First-principles data

formula	symmetry	case	expt.	method	formation energy [eV atom⁻¹]
cubic TiBaO3	-	-	TiBaO3 (P4mm): formation enthalpy = -1659.8 kJ/mol, or -3.4405 eV/atom (298 K)	PBE	-3.09
Cu3Te	R-3m, #166	-	-	rev-vdW-DF2	-0.01
MoWMgO4	Ima2, #46	-	-	r2SCAN+U	-2.12
CaBeCO3F2	Pm, #6	non-spin-polarized	-	r2SCAN	-2.86
SnIn2S4	Fd-3m, #227	-	-	r2SCAN	-0.58
wurtzite AlP	P63mc	-	AlP (F-43m): formation enthalpy = -0.8628 eV/atom (single crystal, 298 K)	r2SCAN	-0.74
gamma-LiBO2	-	-	LiBO2 (P21/c): formation enthalpy = -1017.9 kJ/mol, or -2.6375 eV/atom	r2SCAN	-2.56
NaC4N3	P-1, #2	-	-	r2SCAN	0.12